According to PET-OMat-S (machine-learned potential), a tetragonal Co₂PdSi₂(100) slab (space group P4/mbm) (6.6 Å film) has a γ_surf of 2.0 J/m2. At the PBEsol level, an orthorhombic Ag₂SiS₃(100) slab (space group Cmc2₁) (5.7 Å film) shows a γ_surf of 0.2 J/m2. According to PBEsol, neutral Se_Te (site 1 of 3) in triclinic HgAl₂SeTe₃ (space group P1) (35-atom cell, from the pure elements) has an E_f of -0.5 eV. At the LDA level, F_C in hexagonal Ti₃C₂As (space group P6₃/mmc) (1 in 16) shows a DOS near EF (about ±0.4 eV) of 0.437 states/eV per atom. At the PBEsol level, Si_Ge in trigonal Ca₃PdIn₃Ge₂ (space group P31m) (1 in 6) (remark: doubtful: the k-mesh, or the interpolation on it, may be too coarse) shows a DOS near EF (about ±0.4 eV) of 0.335 states/eV per atom. At the r2SCAN level, trigonal HfNb₇C₆Si₂ (space group P3m1) shows an a-axis length of 3.191 Å and a c lattice constant of 23.12 Å. According to BLYP, neutral As_In (next to 3 As and 1 P) in hexagonal In₃P₂As (space group P6₃mc) (36-atom cell) has a net μ_spin per cell of 0.000 Bohr magnetons and a largest on-site spin moment of 0.000 Bohr magnetons. At the r2SCAN level, a monoclinic Ag₇In₃(100) slab (space group C2/m) (7.3 Å film) shows a γ_surf of 0.8 J/m2. According to HSE06, rhombohedral Cs₃K₂NaP₃H₃ (space group R3) has a computed Eg of 1.7 eV. According to HSE06, S_Cl in rhombohedral Rb₂AuCl (space group R3̄m) (1 in 7) has an a-axis length of 4.881 Å, a c lattice constant of 23.96 Å, a mean dopant-site bond length (CN = 6) of 3.437 Å and a ΔV_atom/V_atom of 0.718 %. According to r2SCAN, NbSnPb (space group Cc) has a bulk elastic modulus of 96 GPa. According to HSEsol, a slab model of the (100) surface of CsBi₂F₇ (about 7 Å thick (on the ordered crystal's own axes), with Cl for the outermost F) has a computed direct band gap of 4.614 eV. At the r2SCAN level, a hexagonal ScTiSnN(112̄0) slab (space group P6₃mc) (7.9 Å film) shows an average distance from each atom to its closest neighbor of 2.239 Å, a distance between the top and bottom atomic planes of the slab of 6.737 Å and a shortest nearest-neighbor distance of 1.947 Å. At the HSE06 level, trigonal AgCuAl₄ (space group P3m1) (remark: doubtful: it includes the strain energy of another functional's geometry) shows a formation energy of 0.0 eV/atom. At the WC level, tetragonal ordered Hg₀.₅Zn₀.₅S₀.₅Te₀.₅ (space group P4̄m2) (remark: doubtful: it includes the strain energy of another functional's geometry) shows a formation energy of -0.3 eV/atom. According to PBEsol+SOC, hexagonal Hf₂MnO₃ (space group P6̄2c) has a computed Eg of 0.0 eV.